Simulation summary

Sn₂MoO₆(001) surface (P4₂/mnm, tetragonal), film thickness 4.9 Å by r²SCAN -> electronic density of states near the Fermi level (within about 0.2 eV) 0.259 states/eV per atom, DOS spin polarization near EF 43.91 %
Rh2ZnSn4 (R-3m), (10-11) surface, 3.7 Å film by HSE12s -> electronic density of states near the Fermi level (within about 0.2 eV) 0.579 states/eV per atom
gamma-CuTi-type AgTi(101) surface, film thickness 8.1 Å by r²SCAN (remark: doubtful) -> electronic density of states near the Fermi level (within about 0.2 eV) 0.833 states/eV per atom
Si4C (R-3m), (11-20) surface, 3.5 Å film by r²SCAN (remark: doubtful) -> electronic density of states near the Fermi level (within about 0.2 eV) 0.224 states/eV per atom